Calculated properties

Within PET-OMat-S (machine-learned potential), Co₂FeRuSc₂Zr₂ in I4mm is found to have a polycrystalline shear modulus in the Voigt-Reuss-Hill approximation of 61.01 GPa, a Hill-averaged Young's modulus of 158.7 GPa, a highest Γ-point phonon frequency of the simulation cell of 298.9 cm-1, a ΔH_mix relative to ScZrRuCo (P4mm) and ScZrFeCo (P4mm) of 6.186 meV/atom, a Poisson's ratio from the Hill-averaged bulk and shear moduli of 0.300 and an aggregate compressional wave velocity V_P of 5.508 km/s.
Within GGA-PBEsol, CoMoPt₂ in P4/mmm (remark: doubtful: differences from other cells or methods may come from unequal k-meshes, smearings or other settings) is found to have a polycrystalline shear modulus in the Voigt-Reuss-Hill approximation of 145.6 GPa, a Hill-averaged Young's modulus of 370.4 GPa, an elastic tensor component C11 of 522.6 GPa, an elastic tensor component C12 of 113.5 GPa, an elastic tensor component C13 of 191.2 GPa and an elastic tensor component C33 of 401.2 GPa.
Within HSE, Nb₃Ta₄ in P6/mmm is found to have a polycrystalline shear modulus in the Voigt-Reuss-Hill approximation of 48.83 GPa, a Hill-averaged Young's modulus of 135.2 GPa, an elastic tensor component C11 of 252.3 GPa, an elastic tensor component C12 of 161.8 GPa, an elastic tensor component C13 of 154.6 GPa and an elastic tensor component C33 of 315.9 GPa.
Sr4BrCl7 in Pm was studied in PET-OMAD-S+D3(BJ) (machine-learned potential), where its polycrystalline shear modulus in the Voigt-Reuss-Hill approximation equals 10.86 GPa, its Hill-averaged Young's modulus equals 28.65 GPa, its highest Γ-point phonon frequency of the simulation cell equals 219.4 cm-1, its ΔH_mix relative to SrBr₂ (Pnma) and SrCl₂ (Pnma) equals 6.217 meV/atom, its Poisson's ratio from the Hill-averaged bulk and shear moduli equals 0.319 and its aggregate compressional wave velocity V_P equals 3.517 km/s.